- InAlO3 [R3c], +1% biaxial strain in the (10-10) plane, other dimensions held: DFT (PBE) ⟨dNN⟩ 1.959 angstrom, d_min(O–first shell) 1.912 angstrom, longest O–neighbour distance in the first coordination sphere 2.308 angstrom
- TiNbAlC [P-3m1, #164], (0001)-plane biaxial strain: +0.75%: DFT (PBEsol) unit cell dimension a 3.086 angstrom, c 13.71 angstrom, ρ_calc 5.279 g cm⁻³, ⟨dNN⟩ 2.319 angstrom, d_min(Ti–first shell) 2.109 angstrom, longest Ti–neighbour distance in the first coordination sphere 2.109 angstrom